First-principles data

When W on Si's site in 4H-SiC [P63mc] (4H polytype, quasi-cubic (k) Si site, charge +1, 1 unpaired electron, no free-carrier scattering, 1e20 defects/cm³, averaged over directions) is calculated with PBEsol (partly with r2SCAN force constants) + T-matrix and Boltzmann transport (remark: the same calculation in r2SCAN missed its lab check on dopants that give free carriers; the defect's scattering is probably a little low; leaves out scattering by the defect's spin or reorientation; rough, as its electronic state depends on the k-points; the force constants are rough; sensitive to a small gap between the defect's levels), the κph at room temperature for a 20 nm phonon-boundary scattering length is 23.1 W/mK, the κph at room temperature for a 100 nm phonon-boundary scattering length is 44.1 W/mK and the κph at room temperature for a 1000 nm phonon-boundary scattering length is 60.5 W/mK.